{"formula": "amorphous phase of InGaZnO₄", "case": "reaction Zn-O + CH3OH → Zn-OCH3 + H-O of one molecule with one Zn-O bond, single representative site, bond length 1.99 Å, nearest neighbors 5 O for the attacked Zn and 3 Zn and 1 Ga for the leaving O, whose other bonds lie at 101°, 105° and 132° to the breaking bond", "xc": "r²SCAN+rVV10", "remark": "this method missed its lab check on reaction energies; a learned potential made the glass; other bonds change too; the search is unsure in glasses with a metal", "E(product) − E(empty glass) − E(free molecule) [eV]": 2.40}